crystal  space group  functional  remark  bulk elastic modulus [GPa]
CuIrLaCa  #38  GGA-PBEsol  -  67
NiLa2N2  #69  PET-OMat-S (machine-learned potential)  -  108
NiHfGe  #186  PET-OMat-S (machine-learned potential)  -  141
FeRuTi6  #139  GGA-PBEsol  -  151
Fe5Co4Si3  Imm2  GGA-PBEsol  -  241
NiMnCaP2  #119  LDA  -  113
Ir3Sn4  R-3m  PET-OMAD-S (machine-learned potential)  -  144
SrBa2Si3O9  #166  rigid-ion Morse (force field)  -  142
ordered AgInS0.5Se1.5  #5  HSE06  -  49
AlWMoTa  #139  EAM (force field)  doubtful: it relaxed to a cell whose proportions differ from the given one's by over 8%  178
SnAgSb  #216  GGA-PBEsol  -  67
Cu3InO2  #64  r²SCAN  -  59
Ga3AlIrCo3  #47  PET-OMat-S (machine-learned potential)  -  181
Al5Ni2PtCo2  #123  GGA-PBEsol  -  188
Sc3La3As2S  #8  r²SCAN  doubtful: the cells may differ in a second way, such as a distortion that only some of them made, so their differences needn't come from the stated change  60
Cu12Pt3Rh  #123  GGA-PBEsol  -  199
CsKPdH4  I-4m2  GGA-PBEsol  -  14
FeAs4  #12  SevenNet-l3i5 (machine-learned potential)  -  124
Sn3Pt2MgSr2  #8  GGA-PBEsol  -  60
CdCa2PAs  #36  PET-MAD-S 1.6 (machine-learned potential)  -  49
ZnNaAsO4  #82  GGA-PBEsol  -  32
Sn2CdAg2Au4  #8  PET-OMat-S (machine-learned potential)  -  70
Mn3Sb2  #166  r²SCAN  doubtful  47
KCsO  #12  MACE-MPA-0 (machine-learned potential)  -  9